formula & case & theory & remark & Bader charge of the molecule's atoms together [e] & closest Cl(molecule)···B(sheet) contact [angstrom] & closest Cl(molecule)···H(sheet) contact [angstrom] & magnetic moment from the integrated net spin density [μB] \\
\hline
one Cl₂ molecule on a free-standing h-BN sheet one atomic layer thick with a hole made by removing 16 atoms in four pyrene-fused rings, its 10 edge atoms each bearing a single H & the relaxed defect's two sides differ, and one is called the upper, dissociated & r²SCAN+rVV10 & bonds of the sheet break open; the molecule pulls one of the sheet's atoms from its place; HCl comes free of the sheet; one such state, which may not be the lowest & -1.03 & 1.80 & 1.28 & 0.00 \\